Computed values

tetragonal Be12Ti
functional: r2SCAN
density ρ: 2.33 g/cm³
decomposition energy ΔEd (compound minus competing phases): -2 meV atom⁻¹
cohesive energy: 4.02 eV/atom
N(EF): 0.22 per eV per atom
observed: density = 2.26 g/cm³ (X-ray density)

hexagonal InPb3Zr5 (0001) (space group P63/mcm, hexagonal)
functional: r2SCAN
surface energy σ: 1.45 J m-2

tetragonal AsScTi (space group I4/mmm, tetragonal)
functional: r2SCAN
E_f: -1.11 eV/atom

monoclinic InNbO4 (0 1 0) (space group P2/c, monoclinic)
functional: HSE06, as a correction to r²SCAN+rVV10
ionisation potential at the HSE06 level: 7.95 eV
electron affinity χ of the lowest-energy surface calculated with HSE06: 3.10 eV

orthorhombic GaN2V4 (space group Cmcm, orthorhombic)
functional: r2SCAN
computed band gap: 0.00 eV

hexagonal MoTi15 (space group P-6m2, hexagonal)
functional: r2SCAN
E_f: 0.06 eV/atom

rhombohedral Fe3Mn3Si2 (space group R3m, rhombohedral)
functional: r2SCAN
volume per atom: 11.9 Å^3/atom

tetragonal Ag2MgSnTe4 (space group I-42m, tetragonal)
functional: r²SCAN+rVV10
volume per atom: 33.1 Å^3/atom

tetragonal CrO6PtSb (space group P42nm, tetragonal)
functional: r²SCAN+U
magnetization M: 0.00 μ_B/atom

monoclinic Ag3LiO6Pt2 (space group C2/m, monoclinic)
functional: HSE06
computed smallest direct band-gap energy Eg,dir: 2.72 eV
computed band gap with SOC: 2.35 eV
density ρ: 8.98 g/cm³
decomposition energy ΔEd (compound minus competing phases): -67 meV atom⁻¹

PtB (space group R-3m), (01-12) surface
functional: r2SCAN
r²SCAN adsorption energy of H: -0.54 eV
DFT-r2SCAN OOH adsorption energy: 2.445 eV
r²SCAN adsorption energy difference ΔE_H − ΔE_OOH: -2.98 eV

triclinic MgO10V5 (space group P1, triclinic)
functional: r²SCAN+U+rVV10
computed smallest direct band-gap energy Eg,dir: 0.72 eV